| Crystal | Space group | System | Theory | Remark | Result |
|---|---|---|---|---|---|
| Ni3Co4Fe7 | P4/mmm, No. 123 | -2.25% axial strain along [001] at fixed cross-section | CHGNet 0.3.0 (machine-learned potential) | - | strain energy per atom 3.052 meV per atom; uniaxial stress σ (positive in tension) -4.139 GPa |
| PtK2SeS | Pmmm, No. 47 | (001) in-plane biaxial strain of -0.8% | PET-OMat-S (machine-learned potential) | - | strain energy per atom 1.004 meV per atom; mean in-plane normal stress in the tension-positive convention -0.764 GPa |
| MoWTe4 | P-6m2, No. 187 | -1.5% biaxial strain parallel to (0001), zero out-of-plane strain | rev-vdW-DF2 | - | strain energy per atom 5.913 meV per atom; mean in-plane normal stress in the tension-positive convention -2.510 GPa |
| CaSr2O3 | P-3m1, No. 164 | (0001) in-plane biaxial strain of +2.4% | PBEsol | - | strain energy per atom 10.68 meV per atom; mean in-plane normal stress in the tension-positive convention 4.400 GPa |
| cotunnite (lead chloride) | - | (001) in-plane biaxial strain of +4.5% | PBEsol | - | strain energy per atom 14.53 meV per atom; mean in-plane normal stress in the tension-positive convention 1.917 GPa |
| Mo3W2Ta2 | C2/m, No. 12 | -2.4% biaxial strain parallel to (001), zero out-of-plane strain | PET-OMat-S (machine-learned potential) | - | strain energy per atom 35.27 meV per atom; mean in-plane normal stress in the tension-positive convention -15.21 GPa |
| Co3RuGeSi3 | R3, No. 146 | (0001) in-plane biaxial strain of +0.75% | PET-OMat-S (machine-learned potential) | - | strain energy per atom 1.407 meV per atom; mean in-plane normal stress in the tension-positive convention 2.498 GPa |
| GaInO3 | Cm, No. 8 | applied [010]–[100] shear of +2.25% | PBE | - | strain energy per atom 0.598 meV per atom; shear stress τ 0.699 GPa |
| beta-chromium phosphate | - | (001) in-plane biaxial strain of +1.5% | MACE-MPA-0 (machine-learned potential) | not the ground state | strain energy per atom 4.263 meV per atom; mean in-plane normal stress in the tension-positive convention 4.138 GPa |
| rock-salt sodium iodide | - | uniaxially strained by -1.5% along [111] | MACE-MPA-0 (machine-learned potential) | - | strain energy per atom 0.426 meV per atom; uniaxial stress σ (positive in tension) -0.256 GPa |
| WCrGe2Si2 | Amm2 | -2% biaxial strain in the (100) plane | PBE | - | strain energy per atom 16.69 meV per atom; mean in-plane normal stress in the tension-positive convention -10.04 GPa |
| NbRuSr2O6 | I4/m, No. 87 | (001) in-plane biaxial strain of +2.25% | MACE-MPA-0 (machine-learned potential) | - | strain energy per atom 8.638 meV per atom; mean in-plane normal stress in the tension-positive convention 4.631 GPa |
| Mo5WC6 | Amm2, No. 38 | uniaxially strained by -0.5% along [001] | MACE-MPA-0 (machine-learned potential) | - | strain energy per atom 0.370 meV per atom; uniaxial stress σ (positive in tension) -2.299 GPa |
| PbCoNb | F-43m, No. 216 | (110) in-plane biaxial strain of +4.5% | PBEsol | - | strain energy per atom 46.60 meV per atom; mean in-plane normal stress in the tension-positive convention 8.804 GPa |
| SnTiS4 | I-4, No. 82 | uniaxially strained by -1.5% along [001] | PBEsol | - | strain energy per atom 0.361 meV per atom; uniaxial stress σ (positive in tension) -0.259 GPa |
| SnSSe | - | atomically thin sheet, in-plane εxx = εyy = +2% | PET-OMAD-S (machine-learned potential) | - | strain energy per atom 7.753 meV per atom; average in-plane stress σ2D (+ tensile, − compressive) 1.481 N/m |
| hexagonal-diamond germanium | P63/mmc, No. 194 | +3.6% biaxial strain parallel to (10-10), zero out-of-plane strain | PBE | - | strain energy per atom 27.56 meV per atom; mean in-plane normal stress in the tension-positive convention 4.630 GPa |
| Nb3TaSe8 | P2/m, No. 10 | (100) in-plane biaxial strain of +0.5% | SevenNet-l3i5 (machine-learned potential) | - | strain energy per atom 0.434 meV per atom; mean in-plane normal stress in the tension-positive convention 0.613 GPa |
| LaHg2 | P6/mmm | -3% biaxial strain in the (0001) plane | LDA | doubtful | strain energy per atom 17.48 meV per atom |
| Nb2O5 | Pmmn | +0.75% biaxial strain in the (010) plane | SevenNet-0+D3(BJ) (machine-learned potential) | - | strain energy per atom 0.983 meV per atom; mean in-plane normal stress in the tension-positive convention 1.430 GPa |
| Pt3Zn3Sn2 | Pmm2 | +1% biaxial strain in the (010) plane | PBEsol | doubtful | strain energy per atom 1.840 meV per atom |
| Al2Ti5C3 MAX phase | - | (0001) in-plane biaxial strain of -3% | MACE-MPA-0 (machine-learned potential) | - | strain energy per atom 30.12 meV per atom; mean in-plane normal stress in the tension-positive convention -12.87 GPa |
| orthorhombic ruthenium diboride | - | (001) in-plane biaxial strain of +2.4% | MACE-MPA-0 (machine-learned potential) | - | strain energy per atom 15.27 meV per atom; mean in-plane normal stress in the tension-positive convention 10.56 GPa |
| SnSi3 | P3m1, No. 156 | uniaxially strained by +0.8% along [11-20] | GFN1-xTB (tight binding) | - | strain energy per atom 0.414 meV per atom; uniaxial stress σ (positive in tension) 0.697 GPa |